Calculated properties

Q: What does HSE06 give for four-coordinate vacancy with Nb and Mg neighbors in Y2O3 (Δμ(O) = −2 eV)?
A: The thermal ionisation energy of the first trapped electron is 2.82 eV, the first-electron relaxation energy is 1.21 eV, the correlation energy U of the defect center is 0.577 eV and the Eb is 0.952 eV.

Q: What does VASP (HSE06 single points, Freysoldt) give for threefold vacancy beside Y in HfO2 at Δμ(O) = −2 eV?
A: The thermal ionisation energy of the first trapped electron is 1.94 eV, the first-electron relaxation energy is 1.18 eV and the Eb is 0.802 eV.